the gas-phase dissociative ionization e⁻ + acnac → CH3C(O)CHC(CH3)N⁺ (rearranged) + CH3 + 2 e⁻, parent molecule: the neutral radical of the 4-methylamino-3-penten-2-onato ligand by B2GP-PLYP-D3(BJ)//ωB97X-D3(BJ) (remark: not checked against measurements) => E_th (thermochemical, 0 K) 8.68 eV
gas-phase ion-pair formation e⁻ + CNMe → CN⁻ + CH3⁺ + e⁻, parent molecule: methyl isocyanide by ωB97M-V//ωB97X-D3(BJ) (remark: not checked against measurements) => E_th (thermochemical, 0 K) 10.11 eV
gas-phase dissociative electron attachment e⁻ + SnMe3F → SnMe3 + F⁻ by PBE0-D3(BJ)//ωB97X-D3(BJ) (remark: not checked against measurements) => E_th (thermochemical, 0 K) 1.96 eV
gas-phase dissociative electron attachment e⁻ + Sn(iPr)(NMe2) → Sn(iPr) + NMe2⁻ by r²SCAN-D4//ωB97X-D3(BJ) (remark: not checked against measurements) => E_th (thermochemical, 0 K) 2.17 eV
electron-impact fragmentation of CF₃CHF gas into the cation C₂HF₃⁺ and the atomic anion F⁻, parent molecule: 1,2,2,2-tetrafluoroethyl radical by PBE0-D3(BJ)//ωB97X-D3(BJ) (remark: not checked against measurements) => E_th (thermochemical, 0 K) 9.48 eV
dissociative electron attachment to gas-phase CF₂BrCF₂Br yielding CF₂Br⁻ + CF₂Br, parent molecule: 1,2-dibromotetrafluoroethane by PBE0-D3(BJ)//ωB97X-D3(BJ) (remark: not checked against measurements) => E_th (thermochemical, 0 K) 1.43 eV
gas-phase dissociative ionization e⁻ + ZrCl4(NHMe2) → ZrCl3(NHMe2) + Cl⁺ + 2 e⁻ by B2GP-PLYP-D3(BJ)//ωB97X-D3(BJ) (remark: not checked against measurements) => E_th (thermochemical, 0 K) 17.67 eV
gas-phase dissociative ionization e⁻ + PH2(NMe2) → PH(NMe2)⁺ + H + 2 e⁻ by PBE0-D3(BJ)//ωB97X-D3(BJ) (remark: not checked against measurements) => E_th (thermochemical, 0 K) 9.79 eV
the gas-phase dissociative ionization e⁻ + Mo(CO)4(CNMe) → Mo(CO)3(CNMe) + CO⁺ + 2 e⁻, CNMe: methyl isocyanide by ωB97M-V//ωB97X-D3(BJ) (remark: not checked against measurements) => E_th (thermochemical, 0 K) 15.71 eV
dissociative ionization of gaseous CF₃CH=CHCF₃ to CF₃CHCCF₃⁺ + H + 2e⁻ by electron impact, parent molecule: (E)-1,1,1,4,4,4-hexafluoro-2-butene by r²SCAN-D4//ωB97X-D3(BJ) => E_th (thermochemical, 0 K) 14.39 eV
electron-impact fragmentation of CaF₂ gas into the cation CaF⁺ and the atomic anion F⁻ by PBE0-D3(BJ)//ωB97X-D3(BJ) (remark: not checked against measurements) => E_th (thermochemical, 0 K) 8.44 eV
gas-phase dissociative ionization e⁻ + SiH3(NMe2) → SiH3 + NMe2⁺ + 2 e⁻ by ωB97M-V//ωB97X-D3(BJ) (remark: not checked against measurements; a ground state's spin is unsure; the ion is taken intact, though it has a lower isomer) => E_th (thermochemical, 0 K) 12.65 eV
gas-phase ion-pair formation e⁻ + SiH3(NEtMe) → SiH3⁻ + NEtMe⁺ (rearranged) + e⁻ by B2GP-PLYP-D3(BJ)//ωB97X-D3(BJ) (remark: not checked against measurements) => E_th (thermochemical, 0 K) 7.69 eV
gas-phase dissociative electron attachment e⁻ + As(OMe)3 → As(OMe)2⁻ + OCH3 by B2GP-PLYP-D3(BJ)//ωB97X-D3(BJ) (remark: not checked against measurements) => E_th (thermochemical, 0 K) 2.44 eV
gas-phase dissociative electron attachment e⁻ + GeCl3(OEt) → GeCl3⁻ + OEt by B2GP-PLYP-D3(BJ)//ωB97X-D3(BJ) (remark: not checked against measurements; a structure keeps a stray imaginary mode) => E_th (thermochemical, 0 K) -0.08 eV
electron ionization of gaseous W(NH₂)₂ with neutral loss of W(NH₂) to leave NH₂⁺ and 2 free electrons by r²SCAN-D4//ωB97X-D3(BJ) (remark: not checked against measurements; a ground state's spin is unsure) => E_th (thermochemical, 0 K) 15.28 eV
gas-phase dissociative ionization e⁻ + MoCpMe(CO) → MoCpMe + CO⁺ + 2 e⁻ by B2GP-PLYP-D3(BJ)//ωB97X-D3(BJ) (remark: not checked against measurements; a ground state's spin is unsure) => E_th (thermochemical, 0 K) 15.69 eV
gas-phase ion-pair formation e⁻ + LaCl2(NHMe) → LaCl(NHMe)⁺ + Cl⁻ + e⁻ by PBE0-D3(BJ)//ωB97X-D3(BJ) (remark: not checked against measurements) => E_th (thermochemical, 0 K) 7.08 eV
the gas-phase ion-pair formation e⁻ + LaFCl2 → LaCl2⁺ + F⁻ + e⁻ by B2GP-PLYP-D3(BJ)//ωB97X-D3(BJ) (remark: not checked against measurements) => E_th (thermochemical, 0 K) 9.27 eV
dissociative ionization of gaseous CrOBr₂ into CrBr₂ + O⁺ + 2 e⁻ by electron impact by B2GP-PLYP-D3(BJ)//ωB97X-D3(BJ) (remark: not checked against measurements; spin-contaminated) => E_th (thermochemical, 0 K) 18.52 eV
gas-phase dissociative electron attachment e⁻ + AlMe(OH2) → Al(OH2) + CH3⁻ by r²SCAN-D4//ωB97X-D3(BJ) (remark: not checked against measurements; a structure keeps a stray imaginary mode) => E_th (thermochemical, 0 K) 2.91 eV
gas-phase dissociative electron attachment e⁻ + GeMe3(NH2) → GeMe2(NH2) + CH3⁻ by ωB97M-V//ωB97X-D3(BJ) (remark: not checked against measurements) => E_th (thermochemical, 0 K) 3.27 eV
dissociative ionization of gaseous Mg(OAc)₂ to Mg(OAc)⁺ + OAc + 2e⁻ by electron impact by r²SCAN-D4//ωB97X-D3(BJ) (remark: not checked against measurements) => E_th (thermochemical, 0 K) 11.96 eV
electron-impact fragmentation of VOF₃ gas into the cation VOF₂⁺ and the atomic anion F⁻ by ωB97M-V//ωB97X-D3(BJ) (remark: not checked against measurements) => E_th (thermochemical, 0 K) 11.92 eV